Simulation summary

* zinc-blende GaAs (F-43m), Gd on Ga's site, neutral, 1e20 defects/cm³: r²SCAN + T-matrix and Boltzmann transport (remark: this method missed its lab check) mean phonon-defect scattering rate from the mass change alone (0.5 THz) 0.019 ns⁻¹, mean phonon-defect scattering rate from the mass change alone (1 THz) 0.46 ns⁻¹, mean phonon-defect scattering rate from the mass change alone (1.5 THz) 6.8 ns⁻¹, mean phonon-defect scattering rate from the mass change alone (2 THz) 47 ns⁻¹, mean phonon-defect scattering rate from the mass change alone (3 THz) 19 ns⁻¹, mean phonon-defect scattering rate from the mass change alone (4 THz) 5.5 ns⁻¹
* wurtzite GaN (P6$_{3}$mc), gadolinium substitutional on gallium, neutral charge state, defect density 1×10²⁰ cm⁻³: r²SCAN + T-matrix and Boltzmann transport (remark: this method missed its lab check) mean phonon-defect scattering rate from the mass change alone (1 THz) 0.079 ns⁻¹, mean phonon-defect scattering rate from the mass change alone (1.5 THz) 0.47 ns⁻¹, mean phonon-defect scattering rate from the mass change alone (2 THz) 2.0 ns⁻¹, mean phonon-defect scattering rate from the mass change alone (3 THz) 28 ns⁻¹, mean phonon-defect scattering rate from the mass change alone (4 THz) 87 ns⁻¹, mean phonon-defect scattering rate from the mass change alone (6 THz) 29 ns⁻¹
* GaInO$_{4}$Zn (R3m), magnesium substitutional on gallium, modeled as ordered, q = -1 defects at 1E20/cm³, no phonon scattering by electrons or holes: PBEsol (partly with r²SCAN force constants) + T-matrix and Boltzmann transport (remark: the same calculation in r2SCAN missed its lab check on dopants that give free carriers; the real, disordered material conducts heat much less well) mean phonon-defect scattering rate from the mass change alone (0.5 THz) 0.0026 ns⁻¹, mean phonon-defect scattering rate from the mass change alone (1 THz) 0.039 ns⁻¹, mean phonon-defect scattering rate from the mass change alone (1.5 THz) 0.19 ns⁻¹, mean phonon-defect scattering rate from the mass change alone (2 THz) 0.54 ns⁻¹, mean phonon-defect scattering rate from the mass change alone (3 THz) 1.2 ns⁻¹, mean phonon-defect scattering rate from the mass change alone (4 THz) 4.5 ns⁻¹
* 4H-CSi, zirconium substitutional on silicon, 4H phase, k-type Si position, uncharged, defect conc. 1E20/cm3: PBEsol (partly with r²SCAN force constants) + T-matrix and Boltzmann transport (remark: the same calculation in r2SCAN missed its lab check; from a small supercell, whose images affect the defect strongly) mean phonon-defect scattering rate from the mass change alone (2 THz) 0.51 ns⁻¹, mean phonon-defect scattering rate from the mass change alone (3 THz) 3.5 ns⁻¹, mean phonon-defect scattering rate from the mass change alone (4 THz) 20 ns⁻¹, mean phonon-defect scattering rate from the mass change alone (6 THz) 290 ns⁻¹, mean phonon-defect scattering rate from the mass change alone (8 THz) 78 ns⁻¹, mean phonon-defect scattering rate from the mass change alone (12 THz) 58 ns⁻¹
* BN (F-43m), Si on N's site, charge -1, no free-carrier scattering, 1e20 defects/cm³: PBEsol (partly with r²SCAN force constants) + T-matrix and Boltzmann transport (remark: the same calculation in r2SCAN missed its lab check on dopants that give free carriers) mean phonon-defect scattering rate from the mass change alone (3 THz) 0.031 ns⁻¹, mean phonon-defect scattering rate from the mass change alone (4 THz) 0.10 ns⁻¹, mean phonon-defect scattering rate from the mass change alone (6 THz) 0.63 ns⁻¹, mean phonon-defect scattering rate from the mass change alone (8 THz) 2.6 ns⁻¹, mean phonon-defect scattering rate from the mass change alone (12 THz) 32 ns⁻¹, mean phonon-defect scattering rate from the mass change alone (16 THz) 59 ns⁻¹
* hexagonal InN, tin substitutional on indium, net charge +1 per defect, number density 1 x 10^20/cm^3, scattering by free charge carriers excluded: PBEsol (partly with r²SCAN force constants) + T-matrix and Boltzmann transport (remark: the same calculation in r2SCAN missed its lab check on dopants that give free carriers; the host's gap nearly or wholly closes in this functional) mean phonon-defect scattering rate from the mass change alone (0.5 THz) 2.5e-05 ns⁻¹, mean phonon-defect scattering rate from the mass change alone (1 THz) 0.00042 ns⁻¹, mean phonon-defect scattering rate from the mass change alone (1.5 THz) 0.0025 ns⁻¹, mean phonon-defect scattering rate from the mass change alone (2 THz) 0.010 ns⁻¹, mean phonon-defect scattering rate from the mass change alone (3 THz) 0.096 ns⁻¹, mean phonon-defect scattering rate from the mass change alone (4 THz) 0.11 ns⁻¹
* B4 OZn, phosphorus substitutional on oxygen, charge state q = 0, spin S = 1/2, defect density 1×10²⁰ cm⁻³: r²SCAN + T-matrix and Boltzmann transport (remark: this method missed its lab check; leaves out scattering by the defect's spin or reorientation; the change in the bonds probably reaches beyond the atoms calculated) mean phonon-defect scattering rate from the mass change alone (1.5 THz) 0.044 ns⁻¹, mean phonon-defect scattering rate from the mass change alone (2 THz) 0.15 ns⁻¹, mean phonon-defect scattering rate from the mass change alone (3 THz) 1.1 ns⁻¹, mean phonon-defect scattering rate from the mass change alone (4 THz) 0.86 ns⁻¹
* w-AlN, magnesium substitutional on aluminum, net charge -1 per defect, number density 1 x 10^20/cm^3, scattering by free charge carriers excluded: PBEsol (partly with r²SCAN force constants) + T-matrix and Boltzmann transport (remark: the same calculation in r2SCAN missed its lab check on dopants that give free carriers) mean phonon-defect scattering rate from the mass change alone (2 THz) 0.0013 ns⁻¹, mean phonon-defect scattering rate from the mass change alone (3 THz) 0.0068 ns⁻¹, mean phonon-defect scattering rate from the mass change alone (4 THz) 0.023 ns⁻¹, mean phonon-defect scattering rate from the mass change alone (6 THz) 0.17 ns⁻¹, mean phonon-defect scattering rate from the mass change alone (8 THz) 0.94 ns⁻¹, mean phonon-defect scattering rate from the mass change alone (12 THz) 1.7 ns⁻¹
* bixbyite In$_{2}$O$_{3}$, erbium substitutional on indium, C2 site of the In sublattice, no net charge, 1x10^20 defects per cm^3: PBEsol (partly with r²SCAN force constants) + T-matrix and Boltzmann transport (remark: the same calculation in r2SCAN missed its lab check) mean phonon-defect scattering rate from the mass change alone (0.5 THz) 0.0036 ns⁻¹, mean phonon-defect scattering rate from the mass change alone (1 THz) 0.063 ns⁻¹, mean phonon-defect scattering rate from the mass change alone (1.5 THz) 0.39 ns⁻¹, mean phonon-defect scattering rate from the mass change alone (2 THz) 1.7 ns⁻¹, mean phonon-defect scattering rate from the mass change alone (3 THz) 13 ns⁻¹, mean phonon-defect scattering rate from the mass change alone (4 THz) 17 ns⁻¹
* α-Al$_{2}$O$_{3}$ (R-3c), carbon substitutional on oxygen, 1E20 defects/cm3 of charge +4, C shifted off its lattice site (interstitial-like, adjacent vacancy), phonon scattering by carriers not included: r²SCAN + T-matrix and Boltzmann transport (remark: this method missed its lab check on dopants that give free carriers) mean phonon-defect scattering rate from the mass change alone (2 THz) 0.0015 ns⁻¹, mean phonon-defect scattering rate from the mass change alone (3 THz) 0.0073 ns⁻¹, mean phonon-defect scattering rate from the mass change alone (4 THz) 0.023 ns⁻¹, mean phonon-defect scattering rate from the mass change alone (6 THz) 0.11 ns⁻¹, mean phonon-defect scattering rate from the mass change alone (8 THz) 0.27 ns⁻¹, mean phonon-defect scattering rate from the mass change alone (12 THz) 5.4 ns⁻¹
* diamond (C), aluminum at a substitutional site, net charge -1 per defect, number density 1 x 10^20/cm^3, scattering by free charge carriers excluded: PBEsol (partly with r²SCAN force constants) + T-matrix and Boltzmann transport (remark: the same calculation in r2SCAN missed its lab check on dopants that give free carriers) mean phonon-defect scattering rate from the mass change alone (4 THz) 0.076 ns⁻¹, mean phonon-defect scattering rate from the mass change alone (6 THz) 0.44 ns⁻¹, mean phonon-defect scattering rate from the mass change alone (8 THz) 1.8 ns⁻¹, mean phonon-defect scattering rate from the mass change alone (12 THz) 21 ns⁻¹, mean phonon-defect scattering rate from the mass change alone (16 THz) 90 ns⁻¹, mean phonon-defect scattering rate from the mass change alone (24 THz) 53 ns⁻¹
* m-HfO$_{2}$, iron substitutional on hafnium, q = -1, S = 5/2, without phonon–carrier scattering, n$_{def}$ = 1×10²⁰ cm⁻³: PBEsol (partly with r²SCAN force constants) + T-matrix and Boltzmann transport (remark: the same calculation in r2SCAN missed its lab check on dopants that give free carriers; leaves out scattering by the defect's spin or reorientation; the host's anharmonic force constants fit less well than usual) mean phonon-defect scattering rate from the mass change alone (1.5 THz) 0.53 ns⁻¹, mean phonon-defect scattering rate from the mass change alone (2 THz) 1.7 ns⁻¹, mean phonon-defect scattering rate from the mass change alone (3 THz) 9.7 ns⁻¹, mean phonon-defect scattering rate from the mass change alone (4 THz) 34 ns⁻¹, mean phonon-defect scattering rate from the mass change alone (6 THz) 48 ns⁻¹, mean phonon-defect scattering rate from the mass change alone (8 THz) 36 ns⁻¹
* β-N$_{4}$Si$_{3}$ (P6$_{3}$/m), lithium substitutional on silicon, net charge -3 per defect, number density 1 x 10^20/cm^3, scattering by free charge carriers excluded: HSE06 (partly with r²SCAN force constants) + T-matrix and Boltzmann transport (remark: the same calculation in r2SCAN missed its lab check on dopants that give free carriers; this method makes the pure crystal's conductivity far too high) mean phonon-defect scattering rate from the mass change alone (2 THz) 0.069 ns⁻¹, mean phonon-defect scattering rate from the mass change alone (3 THz) 0.44 ns⁻¹, mean phonon-defect scattering rate from the mass change alone (4 THz) 1.0 ns⁻¹, mean phonon-defect scattering rate from the mass change alone (6 THz) 5.3 ns⁻¹, mean phonon-defect scattering rate from the mass change alone (8 THz) 16 ns⁻¹, mean phonon-defect scattering rate from the mass change alone (12 THz) 29 ns⁻¹
* zinc-blende GeSi, zirconium substitutional on germanium, ordered host, charge-neutral defect with zirconium relaxed off-center, defect density 1E20/cm³: HSE06 (partly with r²SCAN force constants) + T-matrix and Boltzmann transport (remark: the same calculation in r2SCAN missed its lab check; from a small supercell, whose images affect the defect strongly; the real, disordered material conducts heat much less well) mean phonon-defect scattering rate from the mass change alone (0.5 THz) 0.00063 ns⁻¹, mean phonon-defect scattering rate from the mass change alone (1 THz) 0.011 ns⁻¹, mean phonon-defect scattering rate from the mass change alone (1.5 THz) 0.070 ns⁻¹, mean phonon-defect scattering rate from the mass change alone (2 THz) 0.34 ns⁻¹, mean phonon-defect scattering rate from the mass change alone (3 THz) 5.6 ns⁻¹, mean phonon-defect scattering rate from the mass change alone (4 THz) 4.9 ns⁻¹
* zinc-blende InP (F-43m), Y on In's site, neutral, 1e20 defects/cm³: HSE06 (partly with r²SCAN force constants) + T-matrix and Boltzmann transport (remark: the same calculation in r2SCAN missed its lab check) mean phonon-defect scattering rate from the mass change alone (0.5 THz) 0.0023 ns⁻¹, mean phonon-defect scattering rate from the mass change alone (1 THz) 0.049 ns⁻¹, mean phonon-defect scattering rate from the mass change alone (1.5 THz) 0.43 ns⁻¹, mean phonon-defect scattering rate from the mass change alone (2 THz) 3.4 ns⁻¹, mean phonon-defect scattering rate from the mass change alone (3 THz) 13 ns⁻¹
* zinc-blende BP (F-43m), Cl on P's site, charge +2, no free-carrier scattering, 1e20 defects/cm³: PBEsol (partly with r²SCAN force constants) + T-matrix and Boltzmann transport (remark: the same calculation in r2SCAN missed its lab check on dopants that give free carriers; from a small supercell, whose images affect the defect strongly) mean phonon-defect scattering rate from the mass change alone (1.5 THz) 0.00080 ns⁻¹, mean phonon-defect scattering rate from the mass change alone (2 THz) 0.0026 ns⁻¹, mean phonon-defect scattering rate from the mass change alone (3 THz) 0.015 ns⁻¹, mean phonon-defect scattering rate from the mass change alone (4 THz) 0.056 ns⁻¹, mean phonon-defect scattering rate from the mass change alone (6 THz) 0.61 ns⁻¹, mean phonon-defect scattering rate from the mass change alone (8 THz) 2.7 ns⁻¹
* bromellite (BeO), germanium substitutional on beryllium, net charge +2 per defect, number density 1 x 10^20/cm^3, scattering by free charge carriers excluded: HSE06 (partly with r²SCAN force constants) + T-matrix and Boltzmann transport (remark: the same calculation in r2SCAN missed its lab check on dopants that give free carriers) mean phonon-defect scattering rate from the mass change alone (3 THz) 4.1 ns⁻¹, mean phonon-defect scattering rate from the mass change alone (4 THz) 24 ns⁻¹, mean phonon-defect scattering rate from the mass change alone (6 THz) 390 ns⁻¹, mean phonon-defect scattering rate from the mass change alone (8 THz) 100 ns⁻¹, mean phonon-defect scattering rate from the mass change alone (12 THz) 51 ns⁻¹, mean phonon-defect scattering rate from the mass change alone (16 THz) 73 ns⁻¹
* diamond-cubic Ge (Fd-3m), yttrium at a substitutional site, q = +1, Y relaxed off-site, no electron–phonon scattering, defect density 1e20 cm⁻³: r²SCAN + T-matrix and Boltzmann transport (remark: this method missed its lab check on dopants that give free carriers; rough, as an atom is too loosely held to be harmonic; sensitive to a small gap between the defect's levels) mean phonon-defect scattering rate from the mass change alone (0.5 THz) 0.00056 ns⁻¹, mean phonon-defect scattering rate from the mass change alone (1 THz) 0.010 ns⁻¹, mean phonon-defect scattering rate from the mass change alone (1.5 THz) 0.079 ns⁻¹, mean phonon-defect scattering rate from the mass change alone (2 THz) 0.73 ns⁻¹, mean phonon-defect scattering rate from the mass change alone (3 THz) 1.4 ns⁻¹, mean phonon-defect scattering rate from the mass change alone (4 THz) 0.55 ns⁻¹
* diamond cubic Si (Fd-3m), Au on Si's site, charge +1, no free-carrier scattering, 1e20 defects/cm³: r²SCAN + T-matrix and Boltzmann transport (remark: this method missed its lab check on dopants that give free carriers; rough, as its electronic state depends on the k-points; rough, as an atom is too loosely held to be harmonic; sensitive to a small gap between the defect's levels) mean phonon-defect scattering rate from the mass change alone (1 THz) 1.3 ns⁻¹, mean phonon-defect scattering rate from the mass change alone (1.5 THz) 12 ns⁻¹, mean phonon-defect scattering rate from the mass change alone (2 THz) 140 ns⁻¹, mean phonon-defect scattering rate from the mass change alone (3 THz) 150 ns⁻¹, mean phonon-defect scattering rate from the mass change alone (4 THz) 76 ns⁻¹, mean phonon-defect scattering rate from the mass change alone (6 THz) 74 ns⁻¹
* zinc-blende GaP (F-43m), tungsten substitutional on gallium, q = +1, S = 2/2, without phonon–carrier scattering, n$_{def}$ = 1×10²⁰ cm⁻³: HSE06 (partly with r²SCAN force constants) + T-matrix and Boltzmann transport (remark: the same calculation in r2SCAN missed its lab check on dopants that give free carriers; leaves out scattering by the defect's spin or reorientation; from a small supercell, whose images affect the defect strongly) mean phonon-defect scattering rate from the mass change alone (0.5 THz) 0.025 ns⁻¹, mean phonon-defect scattering rate from the mass change alone (1 THz) 0.57 ns⁻¹, mean phonon-defect scattering rate from the mass change alone (1.5 THz) 6.1 ns⁻¹, mean phonon-defect scattering rate from the mass change alone (2 THz) 87 ns⁻¹, mean phonon-defect scattering rate from the mass change alone (3 THz) 42 ns⁻¹
* AlSb (F-43m), Mg on Al's site, charge -1, no free-carrier scattering, 1e20 defects/cm³: HSE06 (partly with r²SCAN force constants) + T-matrix and Boltzmann transport (remark: the same calculation in r2SCAN missed its lab check on dopants that give free carriers) mean phonon-defect scattering rate from the mass change alone (0.5 THz) 3e-05 ns⁻¹, mean phonon-defect scattering rate from the mass change alone (1 THz) 0.00059 ns⁻¹, mean phonon-defect scattering rate from the mass change alone (1.5 THz) 0.0055 ns⁻¹, mean phonon-defect scattering rate from the mass change alone (2 THz) 0.032 ns⁻¹, mean phonon-defect scattering rate from the mass change alone (3 THz) 0.044 ns⁻¹
* monoclinic O$_{2}$Zr (P2$_{1}$/c), zinc substitutional on zirconium, net charge -2 per defect, number density 1 x 10^20/cm^3, scattering by free charge carriers excluded: HSE06 (partly with r²SCAN force constants) + T-matrix and Boltzmann transport (remark: the same calculation in r2SCAN missed its lab check on dopants that give free carriers; the host's anharmonic force constants fit less well than usual) mean phonon-defect scattering rate from the mass change alone (1.5 THz) 0.038 ns⁻¹, mean phonon-defect scattering rate from the mass change alone (2 THz) 0.12 ns⁻¹, mean phonon-defect scattering rate from the mass change alone (3 THz) 0.83 ns⁻¹, mean phonon-defect scattering rate from the mass change alone (4 THz) 3.2 ns⁻¹, mean phonon-defect scattering rate from the mass change alone (6 THz) 12 ns⁻¹, mean phonon-defect scattering rate from the mass change alone (8 THz) 12 ns⁻¹
* alpha-Ga$_{2}$O$_{3}$, tin substitutional on gallium, net charge +1 per defect, number density 1 x 10^20/cm^3, scattering by free charge carriers excluded: r²SCAN + T-matrix and Boltzmann transport (remark: this method missed its lab check on dopants that give free carriers) mean phonon-defect scattering rate from the mass change alone (1.5 THz) 0.14 ns⁻¹, mean phonon-defect scattering rate from the mass change alone (2 THz) 0.56 ns⁻¹, mean phonon-defect scattering rate from the mass change alone (3 THz) 6.9 ns⁻¹, mean phonon-defect scattering rate from the mass change alone (4 THz) 32 ns⁻¹, mean phonon-defect scattering rate from the mass change alone (6 THz) 22 ns⁻¹, mean phonon-defect scattering rate from the mass change alone (8 THz) 23 ns⁻¹